DFT results

yttrium-doped TiO2 anatase (2 Y in place of titanium and 1 vacant oxygen site in 24 formula units), most stable configuration found, fully relaxed, Pm symmetry, ideal anatase axes, a ≤ b by LDA (remark: the same calculation in PBEsol on the r2SCAN+rVV10 structure missed its lab check) => optical permittivity along a 6.23, optical permittivity along b 6.49, optical permittivity along c 5.86
rocksalt-structured MgO/ZnO superlattice with (001) interfaces, repeat unit of 3 then 1 cation planes, zero applied stress, space group P4/mmm, axes a ≤ b of the pseudocubic cell by PBEsol on r2SCAN+rVV10 geometries (remark: this method missed its lab check) => optical permittivity along a 3.68, optical permittivity along b 3.68, optical permittivity along c 3.58
perovskite BaZrO3 supercell of 8 formula units with 1 Zr replaced by W and 1 Ba removed, zero-stress geometry in R3m, lowest-energy atomic arrangement found, axes chosen so that a_pc ≤ b_pc ≤ c_pc by PBEsol on r2SCAN+rVV10 geometries (remark: this method missed its lab check) => optical permittivity along a 5.00, optical permittivity along b 5.00, optical permittivity along c 5.00
perovskite BaZrO3 supercell of 8 formula units with 2 Zr replaced by Ga and 1 O removed, energetically lowest arrangement found, zero-stress geometry, Amm2, pseudocubic a ≤ b ≤ c (a shortest, c longest) by LDA (remark: the same calculation in PBEsol on the r2SCAN+rVV10 structure missed its lab check) => optical permittivity along a 4.85, optical permittivity along b 4.85, optical permittivity along c 4.73
rutile TiO2 supercell (16 formula units) with 2 In and 1 Mo substituting for Ti atoms, most stable ordering identified (P1), optimized at zero stress, undistorted rutile axes labeled so that a ≤ b by LDA (remark: the same calculation in PBEsol on the r2SCAN+rVV10 structure missed its lab check; the rutile cell can't hold a distortion that may lower it) => optical permittivity along a 6.92, optical permittivity along b 6.90, optical permittivity along c 7.95
perovskite SrTiO3:Nd,Al (1 Nd_Sr + 1 Al_Ti per 8 f.u.), one special quasirandom structure, stress-free, space group P1, pseudo-cubic axes ordered a ≤ b ≤ c by PBEsol (remark: the same calculation in PBEsol on the r2SCAN+rVV10 structure missed its lab check) => optical permittivity along a 5.91, optical permittivity along b 5.94, optical permittivity along c 5.94
perovskite SrZrO3 with 2 interstitial H and 1 Sr vacancy in 8 formula units, lowest arrangement found, stress-free, space group Pm, pseudocubic axes a ≤ b ≤ c by PBEsol (remark: the same calculation in PBEsol on the r2SCAN+rVV10 structure missed its lab check) => optical permittivity along a 4.58, optical permittivity along b 4.59, optical permittivity along c 4.38
rutile-phase TiO2 containing 1 Sr in place of Ti and 1 vacant O site per 12 formula units, most stable ordering identified (P1), optimized at zero stress, undistorted rutile axes labeled so that a ≤ b by LDA (remark: the same calculation in PBEsol on the r2SCAN+rVV10 structure missed its lab check; the rutile cell is probably only metastable; the rutile cell is partly reconstructed; the rutile cell can't hold a distortion that may lower it) => optical permittivity along a 6.31, optical permittivity along b 6.47, optical permittivity along c 6.85
anatase TiO2 supercell of 16 formula units with 1 Al and 1 V substituting for Ti, most stable configuration found, fully relaxed, Pm symmetry, ideal anatase axes, a ≤ b by LDA (remark: the same calculation in PBEsol on the r2SCAN+rVV10 structure missed its lab check) => optical permittivity along a 6.81, optical permittivity along b 6.77, optical permittivity along c 6.31
Ba4Zr3O10 member of the Ruddlesden-Popper homologous series, (001)-oriented film under +2% biaxial strain, space group Cmce (No. 64), ideal RP cell setting with a ≤ b by PBEsol (remark: the same calculation in PBEsol on the r2SCAN+rVV10 structure missed its lab check; its symmetry isn't settled) => optical permittivity along a 4.72, optical permittivity along b 4.72, optical permittivity along c 4.78
rocksalt-structured MgO/CaO superlattice with (111) interfaces, period of 2 + 2 cation planes, relaxed to zero stress, R-3m, pseudocubic frame with a ≤ b ≤ c by LDA (remark: the same calculation in PBEsol on the r2SCAN+rVV10 structure missed its lab check) => optical permittivity along a 3.64, optical permittivity along b 3.64, optical permittivity along c 3.64
Cd-substituted perovskite BaZrO3 (1 Cd on Ba sites per 8 formula units), zero-stress geometry, space group Pm, pseudocubic axes labelled so that a ≤ b ≤ c by PBEsol on r2SCAN+rVV10 geometries (remark: this method missed its lab check) => optical permittivity along a 4.99, optical permittivity along b 5.08, optical permittivity along c 4.96
anatase-type TiO2–GeO2 superlattice with (100) stacking, 3 and 1 cation planes in turn, stress-free, space group Pmma, the ideal anatase cell's axes by PBEsol on r2SCAN+rVV10 geometries (remark: this method missed its lab check) => optical permittivity along a 6.09, optical permittivity along b 6.11, optical permittivity along c 5.77
In-doped anatase TiO2 with 1 In on the Ti sublattice and 1 Li at interstitial sites per 16 f.u., most favorable arrangement found, P1 symmetry, no external stress, a ≤ b in the ideal anatase frame by PBEsol (remark: the same calculation in PBEsol on the r2SCAN+rVV10 structure missed its lab check; functionals give different space groups) => optical permittivity along a 6.56, optical permittivity along b 6.51, optical permittivity along c 6.02
(Pb, Ta) co-doped anatase TiO2 (1 Pb_Ti + 2 Ta_Ti in 16 f.u.), most favorable arrangement found, P1 symmetry, no external stress, a ≤ b in the ideal anatase frame by PBEsol on r2SCAN+rVV10 geometries (remark: this method missed its lab check) => optical permittivity along a 6.29, optical permittivity along b 6.37, optical permittivity along c 5.76
8-formula-unit perovskite SrHfO3 cell containing 1 Zn and 2 Ta in place of Hf atoms, zero-stress geometry in P-1, lowest-energy atomic arrangement found, axes chosen so that a_pc ≤ b_pc ≤ c_pc by PBEsol on r2SCAN+rVV10 geometries (remark: this method missed its lab check) => optical permittivity along a 4.56, optical permittivity along b 4.54, optical permittivity along c 4.56
perovskite SrZrO3 with 1 Al for Zr and 1 Ta for Zr in 8 formula units, lowest arrangement found, stress-free, space group P-1, pseudocubic axes a ≤ b ≤ c by LDA (remark: the same calculation in PBEsol on the r2SCAN+rVV10 structure missed its lab check) => optical permittivity along a 4.63, optical permittivity along b 4.63, optical permittivity along c 4.65
RP-phase Sr4Ti3O10 co-doped with 2 K at the Sr site and 2 Ta at the Ti site per 2 f.u., lowest-energy arrangement among those sampled, no residual stress, space group C2, a ≤ b on the ideal Ruddlesden-Popper lattice by PBEsol (remark: the same calculation in PBEsol on the r2SCAN+rVV10 structure missed its lab check; the Ruddlesden-Popper cell can't hold tilts that may lower it) => optical permittivity along a 5.23, optical permittivity along b 5.23, optical permittivity along c 4.78